AlTbCaTe4 (100) [Pnma, No. 62] | r2SCAN+rVV10 | E_surf 0.48 J m-2
Be3CoTi4 (11-23) [R-3m, No. 166] | DFT (r2SCAN) | E_surf 2.52 J m-2
CdCa4Li10Si5S20 [I222, No. 23] | hybrid DFT (HSE06) | calculated band-gap energy (incl. SOC) 2.63 eV
Y3SiC [Cmcm], interstitial He | DFT (r2SCAN) (remark: in a cell of 20 atoms) | interstitial helium binding energy -1.20 eV | ΔV_rel(He_i) 1.1 Å3
Sm3AlO6 [P21/c] | r2SCAN+rVV10 | E_form -3.61 eV/atom
Cs8Zr3Ti11GeTaAsO35 [P1] | DFT (r2SCAN) | average volume per atom 17.9 Å^3/atom
Pb3Zr4C2 [P63/mmc, No. 194] | DFT (r2SCAN) | average volume per atom 20.9 Å^3/atom
double perovskite FeMn2SbO6 | r2SCAN+U | modulus of rigidity 86 GPa | Young modulus 223 GPa
Sc3LuSb4 (310) [Pm-3m, No. 221] | DFT (r2SCAN) | E_surf 0.79 J m-2
Ni8La15SrO32 [P1, No. 1] | r2SCAN+U (remark: the magnetic order is undecided) | net magnetization 0.05 μB per atom
ZnSiN2 (010) [Pca21, No. 29] | DFT (r2SCAN) | E_surf 2.16 J m-2
NbCrSe5 (100) [P21/m, No. 11] | r2SCAN+rVV10 | E_surf 0.23 J m-2